Calculated properties

3C-SiC in No. 216, In replacing C, charge state +1, 2 unpaired electrons by HSE06 (partly with r2SCAN force constants) + T-matrix (remark: not checked against measurements; the defect's scattering is probably a little low; a charged defect's resonance can depend on the cell's size; leaves out scattering by the defect's spin or reorientation; rough, as its electronic state depends on the k-points) → ν_res, lowest resonant scattering frequency of phonons, sharp or broad, from phase shifts 2.8 THz
Mg1 O1, B replacing O, charge q = 0, 2S = 3 by PBEsol (partly with r2SCAN force constants) + T-matrix (remark: not checked against measurements; leaves out scattering by the defect's spin or reorientation) → ν_res, lowest resonant scattering frequency of phonons, sharp or broad, from phase shifts 9.8 THz